First-principles data

* InGaZnO4 in the amorphous state, O atom (of those within 4 Å) whose 1s level changes most at an O vacancy (charge 0): LAK with a full core hole on r²SCAN geometries (remark: such values missed their lab check; a learned potential made the glass; some sites may ionize in a larger cell; some sites include a lasting rearrangement of the glass) shift of the onset of the O K-edge absorption (relative to the same atom without the defect, mean over the 3 sites where it's bonded to 2 In and 2 Zn) -0.12 eV, shift of the onset of the O K-edge absorption (relative to the same atom without the defect, mean over the 3 sites where it's bonded to 3 In and 1 Ga) -0.41 eV, shift of the onset of the O K-edge absorption (relative to the same atom without the defect, mean over the 4 sites where it's bonded to 1 In and 2 Ga) -0.68 eV, shift of the onset of the O K-edge absorption (relative to the same atom without the defect, mean over the 7 sites where it's bonded to 1 In, 1 Ga and 1 Zn) -0.29 eV, shift of the onset of the O K-edge absorption (relative to the same atom without the defect, mean over the 5 sites where it's bonded to 1 In, 1 Ga and 2 Zn) -0.13 eV, shift of the onset of the O K-edge absorption (relative to the same atom without the defect, mean over the 4 sites where it's bonded to 1 In and 3 Zn) -0.19 eV